First-principles data

| crystal | system | theory | remark | initial-state Zn 1s binding-energy shift (relative to its element's mean in the defect-free film) [eV] | initial-state Zn 1s binding-energy shift (relative to the same atom without the defect) [eV] |
|---|---|---|---|---|---|
| melt-quenched amorphous InGaZnO4 (quench rate 3 K/ps) | Zn atom (bonded to 4 O and 1 H; to 4 O without the defect; 2.12 Å from the defect) at interstitial H (charge -1; as H on metal; nearest metals In at 1.8 Å, Zn at 1.9 Å, Zn at 2.1 Å, Zn at 2.3 Å and In at 3.2 Å) | r²SCAN | not checked against measurements; a learned potential made the glass; usually not the lowest form at this charge; includes a lasting rearrangement of the glass; without the cell's charged background, about 0.2 eV higher per unit of positive charge; with the core hole its sign may differ | 0.29 | 0.23 |
| amorphous In-Ga-Zn oxide (In:Ga:Zn = 2:2:1) | Zn atom (bonded to 4 O; 3.46 Å from the defect) at interstitial H (charge -1; as H on metal; nearest metals Zn at 1.7 Å, Ga at 1.7 Å, Ga at 3.1 Å, Ga at 3.4 Å and Zn at 3.5 Å) | r²SCAN | not checked against measurements; a learned potential made the glass; usually not the lowest form at this charge; without the cell's charged background, about 0.2 eV higher per unit of positive charge; with the core hole its sign may differ | 0.42 | 0.27 |
| non-crystalline In–Ga–Zn oxide with [In]:[Ga]:[Zn] = 2:1:2 | Zn atom (bonded to 4 O; 3.91 Å from the defect) at an O vacancy (charge 0; the missing O was bonded to 1 In and 3 Zn; nearest metals Zn at 1.5 Å, Zn at 1.6 Å, In at 2.0 Å, Zn at 3.1 Å and Ga at 3.6 Å) | r²SCAN | not checked against measurements; a learned potential made the glass; with the core hole its sign may differ | 0.22 | -0.27 |
| amorphous In-Zn oxide (In:Zn = 1:3) | Zn atom (with a share of the trapped electrons; neighbours O at 1.97, 1.99 and 2.14 Å; nearest metal Zn at 2.54 Å; 1.82 Å from the defect) at an O vacancy (charge 0; the missing O was bonded to 1 In and 3 Zn; nearest metals Zn at 1.4 Å, Zn at 1.8 Å, In at 2.0 Å, Zn at 2.5 Å and Zn at 3.1 Å) | r²SCAN | not checked against measurements; a learned potential made the glass; the structure isn't a minimum in HSE06; with the core hole its sign may differ | 0.99 | 0.70 |
| non-crystalline In–Ga–Zn oxide with [In]:[Ga]:[Zn] = 5:1:6 | Zn atom (bonded to 5 O; 3.76 Å from the defect) at interstitial H (charge -1; as a hydroxyl; nearest metals Zn at 2.1 Å, In at 2.4 Å, Zn at 2.5 Å, Zn at 2.6 Å and Zn at 2.9 Å) | r²SCAN | not checked against measurements; a learned potential made the glass; the structure isn't a minimum in HSE06; it may ionize in a larger cell; metals trap two of the electrons, and in HSE06 such forms are almost never as stable as charge +1; includes a lasting rearrangement of the glass; without the cell's charged background, about 0.2 eV higher per unit of positive charge; with the core hole its sign may differ | 0.11 | 0.29 |
| amorphous Ga-Zn mixed oxide with a molar Ga-to-Zn ratio of 1:2 | Zn atom (bonded to 5 O; to 4 O without the defect; 2.45 Å from the defect) at interstitial H (charge -1; as a hydroxyl; nearest metals Zn at 2.3 Å, Zn at 2.4 Å, Ga at 2.6 Å, Ga at 2.6 Å and Ga at 2.9 Å) | r²SCAN | not checked against measurements; a learned potential made the glass; metals trap two of the electrons, and in HSE06 such forms are almost never as stable as charge +1; without the cell's charged background, about 0.2 eV higher per unit of positive charge; with the core hole its sign may differ | -0.20 | -0.47 |
| non-crystalline In–Ga–Zn oxide with [In]:[Ga]:[Zn] = 1:1:4 | Zn atom (bonded to 4 O; 3.87 Å from the defect) at interstitial H (charge -1; as a hydroxyl; nearest metals Zn at 2.2 Å, Zn at 2.7 Å, In at 2.7 Å, Zn at 2.7 Å and Zn at 2.8 Å) | r²SCAN | not checked against measurements; a learned potential made the glass; it may ionize in a larger cell; metals trap two of the electrons, and in HSE06 such forms are almost never as stable as charge +1; without the cell's charged background, about 0.2 eV higher per unit of positive charge; with the core hole its sign may differ | -0.04 | 0.03 |
| amorphous In-Ga-Zn oxide (In:Ga:Zn = 3:1:2) | Zn atom (bonded to 5 O; 3.35 Å from the defect) at interstitial H (charge -1; as H on metal; nearest metals Zn at 1.7 Å, In at 1.9 Å, In at 2.8 Å, Zn at 3.0 Å and Zn at 3.2 Å) | r²SCAN | not checked against measurements; a learned potential made the glass; usually not the lowest form at this charge; includes a lasting rearrangement of the glass; without the cell's charged background, about 0.2 eV higher per unit of positive charge; with the core hole its sign may differ | -0.43 | 0.02 |